Sr₂SnPbSi in Pm; r²SCAN; shortest Pb–X distance (X in the first shell): 2.698 angstrom; d_max from Pb to its first coordination shell: 2.698 angstrom
PbBrI in P2₁/m; r²SCAN+rVV10; shortest Pb–X distance (X in the first shell): 3.050 angstrom; d_max from Pb to its first coordination shell: 3.227 angstrom
PbCl₂ in P2₁/m; HSE; shortest Pb–X distance (X in the first shell): 2.877 angstrom; d_max from Pb to its first coordination shell: 3.109 angstrom